{"compound": "MgTiZn6", "space_group": "P4/mmm", "system": "neutral Mg vacancy, 32-atom cell", "method": "HSE06", "DOS within ~0.4 eV of EF [states/eV per atom]": 0.477}
{"compound": "Sc₂IrAg", "space_group": "P4/mmm", "system": "In(Ir) defect, 1/8 substitution", "method": "LDA", "DOS within ~0.4 eV of EF [states/eV per atom]": 0.682}
{"compound": "La₃Pt₂NiIn₃", "space_group": "P31m", "system": "V(Pt)⁰ defect, 27-site supercell", "method": "r²SCAN+rVV10", "DOS within ~0.4 eV of EF [states/eV per atom]": 0.675}
{"compound": "TiTaPt₂Al₄", "space_group": "Pmm2", "method": "LAK", "DOS within ~0.4 eV of EF [states/eV per atom]": 0.592}
{"compound": "Nb₅As₄", "space_group": "I4/m", "method": "PBEsol", "DOS within ~0.4 eV of EF [states/eV per atom]": 0.416}
{"compound": "Al₂B₃As₃Sb₂", "space_group": "C2", "system": "Sn(Al) defect (site 2 of 2), 1/10 substitution", "method": "r2SCAN", "DOS within ~0.4 eV of EF [states/eV per atom]": 0.185}
{"compound": "Hf₄InC₂Te", "space_group": "Amm2", "method": "r2SCAN", "DOS within ~0.4 eV of EF [states/eV per atom]": 0.227}
{"compound": "D022 VAl3", "space_group": "I4/mmm", "system": "Si substituting for V, 1 in 9", "method": "PBEsol", "DOS within ~0.4 eV of EF [states/eV per atom]": 0.472}
{"compound": "AuAgCuIn3", "space_group": "C2/m", "method": "r²SCAN+rVV10", "DOS within ~0.4 eV of EF [states/eV per atom]": 0.319}
{"compound": "ZrCo₅", "space_group": "F4̄3m", "system": "Co(Zr)⁰ defect, 24-site supercell", "method": "GAM", "DOS within ~0.4 eV of EF [states/eV per atom]": 1.400, "spin polarization near the Fermi level [%]": -71.69, "net spin magnetic moment per cell [μ_B]": 33.73, "largest atomic spin magnetic moment [μ_B]": 1.989}
{"compound": "Sc₂PAs", "space_group": "R3̄m", "method": "TM", "DOS within ~0.4 eV of EF [states/eV per atom]": 0.140}
{"compound": "Co₃NiSi₂", "space_group": "Pmn2₁", "method": "r2SCAN", "DOS within ~0.4 eV of EF [states/eV per atom]": 0.467, "spin polarization near the Fermi level [%]": -22.05, "largest atomic spin magnetic moment [μ_B]": 1.090}
{"compound": "Ni₂PO₅", "space_group": "Fddd", "system": "Hᵢ⁰ defect, 32-site supercell", "method": "LDA", "DOS within ~0.4 eV of EF [states/eV per atom]": 0.324, "spin polarization near the Fermi level [%]": 3.94, "net spin magnetic moment per cell [μ_B]": 0.395, "largest atomic spin magnetic moment [μ_B]": 1.272}
{"compound": "Ca2Au4Ga3Sn", "space_group": "P-4m2", "system": "neutral Sn-on-Ga antisite (4-fold site), 30-atom cell", "method": "HSE06", "DOS within ~0.4 eV of EF [states/eV per atom]": 0.333}
{"compound": "Ti₂NbCu₁₂", "space_group": "I4/m", "method": "PBEsol", "DOS within ~0.4 eV of EF [states/eV per atom]": 0.576, "energy of mixing ΔE_mix (reference states: NbCu₄ and TiCu₄, both in space group I4/m) [meV per atom]": 5.073}
{"compound": "La₅ZnPb₃", "space_group": "P6₃/mcm", "method": "LDA", "DOS within ~0.4 eV of EF [states/eV per atom]": 1.175}
{"compound": "NbMo₃S₂Se₆", "space_group": "P3m1", "system": "V(S)⁰ defect (site 1 of 2), 36-site supercell", "method": "HSE06", "DOS within ~0.4 eV of EF [states/eV per atom]": 0.200}
{"compound": "Sr₃Pd₇Ag₂", "space_group": "C2/m", "system": "Ni(Ag) defect, 1/6 substitution", "method": "r²SCAN+rVV10", "DOS within ~0.4 eV of EF [states/eV per atom]": 0.405, "spin polarization near the Fermi level [%]": -10.82, "net spin magnetic moment per cell [μ_B]": 1.108, "largest atomic spin magnetic moment [μ_B]": 0.862}
{"compound": "BaZrIr", "space_group": "P4/nmm", "method": "PBEsol", "DOS within ~0.4 eV of EF [states/eV per atom]": 0.914}
{"compound": "FeRuRh₈Ni₂", "space_group": "Cm", "method": "r2SCAN", "DOS within ~0.4 eV of EF [states/eV per atom]": 1.205, "spin polarization near the Fermi level [%]": -0.46, "largest atomic spin magnetic moment [μ_B]": 3.330, "energy of mixing ΔE_mix (reference states: RuRh₄Ni and FeRh₄Ni, both in space group Amm2) [meV per atom]": -5.739}
{"compound": "IrAl₃", "space_group": "P6₃/mmc", "system": "Li(Ir) defect, dopant: Li, 25%", "method": "LDA", "DOS within ~0.4 eV of EF [states/eV per atom]": 0.300}
{"compound": "YScSn", "space_group": "P4/nmm", "system": "neutral Sc vacancy, 24-atom cell", "method": "PBEsol", "DOS within ~0.4 eV of EF [states/eV per atom]": 1.164}
{"compound": "Y₄Rh₃Pt", "space_group": "P4/mmm", "system": "Pd(Pt) defect, 1/4 substitution", "method": "r2SCAN", "DOS within ~0.4 eV of EF [states/eV per atom]": 0.468}
{"compound": "Nb₄AlC₂P", "space_group": "P6̄m2", "system": "C(P)⁰ defect, 32-site supercell", "method": "HSE06", "DOS within ~0.4 eV of EF [states/eV per atom]": 0.312}
{"compound": "La7YCo3", "space_group": "P3", "method": "HSE06", "DOS within ~0.4 eV of EF [states/eV per atom]": 0.898}
{"compound": "Y₄PdGa₁₂", "space_group": "Im3̄m", "system": "Ga(Y)⁰ defect, 34-site supercell", "method": "PBEsol", "DOS within ~0.4 eV of EF [states/eV per atom]": 0.305}
{"compound": "Ta2TiPt2Se10", "space_group": "P1", "system": "neutral Se interstitial, 30-atom cell", "method": "OFR2", "DOS within ~0.4 eV of EF [states/eV per atom]": 0.329}
{"compound": "infinite-layer CaCuO₂", "system": "Mg(Cu) defect, dopant: Mg, 25%", "method": "PBEsol", "DOS within ~0.4 eV of EF [states/eV per atom]": 0.149}
{"compound": "Pd₈In₂Bi", "space_group": "Cmmm", "method": "rev-vdW-DF2", "DOS within ~0.4 eV of EF [states/eV per atom]": 0.494}
{"compound": "HfTa₂NbC₄", "space_group": "R3m", "method": "r2SCAN", "DOS within ~0.4 eV of EF [states/eV per atom]": 0.290}
{"compound": "Pt3Pd7", "space_group": "P-1", "method": "HSE06", "DOS within ~0.4 eV of EF [states/eV per atom]": 1.150}
{"compound": "delta1-MoN", "system": "Br(N) defect, dopant: Br, 3.7%", "method": "BEEF-vdW", "DOS within ~0.4 eV of EF [states/eV per atom]": 0.606}